| compound | symmetry | case | functional | remark | result |
|---|---|---|---|---|---|
| CsO$_4$Br (001) | I4$_1$/amd, no. 141 | thickness t = 14.8 Å | r2SCAN+D3(BJ) | - | surface energy 0.17 J/m^2 |
| MgCd$_5$S$_6$ | P3m1, no. 156 | Te-for-S substitution (site 2 of 6), 1/18 substitution | DD-PBE0 | - | computed largest energy gap near the Fermi level 2.380 eV; computed HOMO-LUMO gap 2.380 eV |
| Cs2Rb2Ag2PAs | Pm | - | DFT-HSE06 | - | theoretical density 4.523 g/cm^3; average nearest-neighbor distance ⟨d$_{NN}$⟩ 3.047 angstrom; a-axis lattice constant 6.625 angstrom; b-axis length 6.360 angstrom; c-axis length 6.894 angstrom; interaxial angle β in the conventional cell 106.5 deg |
| MgTa$_2$N$_4$ | Cmcm, no. 63 | neutral Ta monovacancy, 42-site supercell | DFT-r2SCAN | doubtful: the moment doesn't fit the electron count, so bands are partly filled on this k-mesh | total spin magnetic moment of the cell 4.222 μ_B; largest local magnetic moment (spin contribution) 1.291 μ_B |